When tetragonal Co₄Pt₃Pd₂Ni (P4/mmm, #123) is calculated with r²SCAN (remark: without LO-TO splitting), the highest phonon wavenumber at q = 0 (without LO–TO splitting) is 250 cm-1. When rhombohedral ordered In₀.₂Al₀.₈P₀.₆Sb₀.₄ (R3m, #160) is calculated with PET-OMAD-S (machine-learned potential) (remark: without LO-TO splitting), the highest phonon wavenumber at q = 0 (without LO–TO splitting) is 422 cm-1. We ran MEAM (force field) on Mn2Fe3 (C2/m) (remark: without LO-TO splitting) and found that its highest phonon wavenumber at q = 0 (without LO–TO splitting) is 262 cm-1. When orthorhombic Ni₃AsS (Pmc2₁, #26) is calculated with GGA-PBEsol (remark: without LO-TO splitting), the highest phonon wavenumber at q = 0 (without LO–TO splitting) is 410 cm-1. We ran SevenNet-l3i5+D3(BJ) (machine-learned potential) on CdSbI (P21/m) (remark: doubtful: it relaxed to a cell whose proportions differ from the given one's by over 8%; without LO-TO splitting) and found that its highest phonon wavenumber at q = 0 (without LO–TO splitting) is 175 cm-1. We ran EAM (force field) on tetragonal WCo₂Ni (I-4m2, #119) (remark: without LO-TO splitting) and found that its highest phonon wavenumber at q = 0 (without LO–TO splitting) is 290 cm-1. We ran GGA-PBEsol on tetragonal Ga₂SbS₄ (I4/m, #87) (remark: without LO-TO splitting) and found that its highest phonon wavenumber at q = 0 (without LO–TO splitting) is 395 cm-1. We ran GGA-PBEsol on cubic Ba₂MgSeO₆ (Fm-3m, #225) (remark: without LO-TO splitting) and found that its highest phonon wavenumber at q = 0 (without LO–TO splitting) is 664 cm-1. We ran GGA-PBEsol on rhombohedral CaNiO₃ (R-3c, #167) (remark: without LO-TO splitting) and found that its highest phonon wavenumber at q = 0 (without LO–TO splitting) is 638 cm-1. When hexagonal La₂RuCo₃ (P6₃/mmc, #194) is calculated with GGA-PBEsol (remark: without LO-TO splitting), the highest phonon wavenumber at q = 0 (without LO–TO splitting) is 214 cm-1. When orthorhombic Ti₃Se (Cmcm, #63) is calculated with GGA-PBEsol (remark: without LO-TO splitting), the highest phonon wavenumber at q = 0 (without LO–TO splitting) is 305 cm-1. When orthorhombic AgInBi (Immm, #71) is calculated with GGA-PBEsol (remark: without LO-TO splitting), the highest phonon wavenumber at q = 0 (without LO–TO splitting) is 171 cm-1.